monoclinic ZrO2 [P21/c], C on O's site next to Y on Zr's site, charge +2, spin 1/2, on the O site with 3 Zr at a mean 2.09 Å, about C1 symmetry, nucleus: Zr with 6 O at 2.07 to 2.24 Å and 1 C at 2.31 Å, 2.31 Å from the atom with the most spin by DFT-HSE06 -> net f spin on the atom (in its PAW sphere) 0.002 electrons